{"compound": "NiFeB(010) slab", "space_group": "Ima2, orthorhombic", "system": "film 7.5 angstroms in thickness", "method": "PBEsol", "surface energy per unit area [J/m^2]": 3.24}
{"compound": "In2NSb", "space_group": "R3m", "system": "(11-20) surface, 7.8 Å film", "method": "PBEsol", "surface energy per unit area [J/m^2]": 0.25}
{"compound": "RbScO2", "space_group": "R-3m", "system": "(11-20) surface, 6.4 Å film", "method": "PET-MAD-S 1.6 (machine-learned potential)", "surface energy per unit area [J/m^2]": 0.80}
{"compound": "NbSiC2", "space_group": "R3m", "system": "(11-20) surface, 8.0 Å film", "method": "PET-MAD-S 1.6 (machine-learned potential)", "surface energy per unit area [J/m^2]": 2.07}
{"compound": "In3AlP4", "space_group": "P3m1", "system": "(11-20) surface, 4.1 Å film", "method": "PBEsol", "surface energy per unit area [J/m^2]": 0.57}
{"compound": "Ge2SiC3(010) slab", "space_group": "Cm, monoclinic", "system": "film 4.8 angstroms in thickness", "method": "PBE", "surface energy per unit area [J/m^2]": 0.99}
{"compound": "PdPtTe2", "space_group": "P-3m1", "system": "(11-20) surface, 8.4 Å film", "method": "PBE", "remark": "doubtful: it includes the strain energy of another functional's geometry", "surface energy per unit area [J/m^2]": 0.51}
{"compound": "quartz-type germanium dioxide(0001) slab", "system": "film 9.6 angstroms in thickness", "method": "rigid-ion Morse (force field)", "surface energy per unit area [J/m^2]": 1.22}